DFT results

With PBEsol on r2SCAN geometries, we obtain for Cu diffusion by exchange with a vacancy in zirconium disilicide in Cmcm (on Zr's site, paired with a Zr vacancy, axes c < a < b) (remark: not checked against measurements) a solute-vacancy binding energy (positive if they attract) of -0.05 eV.